Task: estimate the r2SCAN+rVV10 result for the etch step (*O)2SiF2 + HF(g) → (*O)SiF3 + *OH (HF breaking the Si-O back bond; once the site has reacted with 1 HF) on a-SiO₂ slab carrying 1.4 free OH per nm² of surface (at the silicon atom that originally has 1.58 and 1.58 Å Si-F bonds and 1.59 and 1.61 Å Si-O bonds, losing the 1.59 Å bond, 1.45 nm² per cell) (remark: one patch of a glass that a learned potential made; one site of one small amorphous model; other bonds change too; the product has a lower form; the surface is metastable, as it has a lower form; charges from the smooth valence density).
Answer: sum of the Bader charges of the atoms from the gas phase (products adsorbed) -0.17 e